First-principles data

Crystal  Space group  System  Functional  Remark  Result  experiment
tetragonal LaNb3Pb intermetallic  P4/nmm  -  r²SCAN  -  α²F-weighted log-average phonon energy from r2SCAN 11.4 meV; clean-limit London penetration depth (r2SCAN) 94 nm; coherence length ξ of the defect-free superconductor calculated with the r2SCAN functional 40 nm; Fermi-surface variation of the superconducting energy gap Δ calculated with r2SCAN 55 %; electron–phonon coupling constant times mean square phonon energy in r2SCAN 161 meV²; depairing current density J_d of the defect-free crystal 28 MA/cm²  -
trigonal HgI2 (mercury iodide)  P-3m1  -  r2SCAN+rVV10  -  electron effective mass 0.48 m₀  HgI2 (phase not stated): electron mass 0.39 m_e (along c, polaron mass, at 5 K or lower, cyclotron resonance)
PtAlGe  F-43m  -  PBEsol  -  net magnetic moment μ 0.00 μB per atom  -
monoclinic GaTeBr3Cl4  Cm  -  r2SCAN+D4  -  calculated smallest direct gap 2.75 eV  -
hexagonal ScPd2Be3 intermetallic  P6/mmm  -  isotropic Eliashberg theory in PBEsol  -  superconducting critical temperature T_c from the isotropic Eliashberg equations 9.4 K  -
tetragonal Ca2AgTa3O10 (calcium silver tantalum oxide)  I-4m2  -  r²SCAN  or more  effective electron mass m_n* in the direction of largest mass 50 m₀; maximum eigenvalue of the hole effective-mass tensor 50 m₀  -
orthorhombic CaTiO3  Pnma  gap: G0W0, wavelength: 589, thickness: 500  r2SCAN with independent particles and G0W0's gap, at 589 nm  -  refractive index n at 589 nm (below the direct band gap) 2.27; birefringence at 589 nm (if below the direct band gap) 0.005  -
monoclinic Ba2Cu2ZrS5 (barium copper zirconium sulfide)  C2/m  -  r2SCAN+rVV10  -  volume 21.9 Å³/atom  -